Simulation summary

r²SCAN+rVV10 shifted to the HSE06 gap predicts that Tl2CuHgCl6 (space group C2/m) has a refractive index at long wavelengths of 2.06, an electronic permittivity of 4.23, a refractive index at 589 nm of 2.20, a birefringence at long wavelengths of 0.073, a birefringence at 589 nm of 0.160 and an onset of direct absorption at 1 per μm of 2.44 eV.

r2SCAN meta-GGA predicts that orthorhombic Ca4Cu3Si (space group Pmm2) has an elastic constant (C44) of 26.3 GPa, an elastic constant (C55) of 18.9 GPa and an elastic constant (C66) of 21.8 GPa.